Calculated properties

CdTl2As2Te5 in R3m, no. 160 by r2SCAN => ρ_calc 6.80 g/cm^3, formation energy with respect to competing phases 49 meV atom⁻¹, cohesive energy 2.42 eV per atom